DFT results

Formula & Space group & Method & B_RPA [GPa] \\
\hline
Ta2SeS2 & P2_1/m & the RPA on the bulk modulus (on r²SCAN's orbitals) & 97.7 \\
inverse perovskite Ti3AlN & - & the RPA on the bulk modulus (on r²SCAN's orbitals) & 164.3 \\
Zr2ZnN & Cmcm & the RPA on the bulk modulus (on r²SCAN's orbitals) & 149 \\
W2Si & Fddd & the RPA on the bulk modulus (on r²SCAN's orbitals) & 292.8 \\
ZrZnGa2 & P4/mmm & the RPA on the bulk modulus (on r²SCAN's orbitals) & 110.7 \\
AgCd2AlSe4 & I-42m & the RPA on the bulk modulus (on r²SCAN's orbitals) & 57.5 \\
ZnTiF6 & Fm-3m & the RPA on the bulk modulus (on r²SCAN's orbitals) & 92.9 \\
Ti3GeO8 & Cmmm & the RPA on the bulk modulus (on r²SCAN's orbitals) & 235 \\
SrPd5 & P6/mmm & the RPA on the bulk modulus (on r²SCAN's orbitals) & 117 \\